| crystal | symmetry | system | theory | remark | result |
|---|---|---|---|---|---|
| clean Co(0001) compared with amorphous HfO2 with an OH density of 6.7 nm⁻² | - | initial uptake of MoO2Cl2 after the inhibitor (dimethylamino)trimethylsilane (100 Pa; a full layer wherever it stays), precursor partial pressure 10 Pa | transition-state theory on rev-vdW-DF2//r²SCAN+rVV10 (no better than guessing on published processes) | this method missed its lab check on sticking probabilities; first steps on ideal surfaces, not a film's selectivity; one patch of a glass that a learned potential made; this approach missed its lab check on selectivity; uptake on Co(0001) is rough | log10 of the uptake rate on Co(0001) over that on HfO2 (250 °C) 5.0 |
| orthorhombic GeAsSe | No. 52 | substitutional B on the Se site | HSE06 | a charge may not be stable | transition level above valence band (-1/-3) 2.20 eV; transition level below conduction band (-1/-3) 0.11 eV |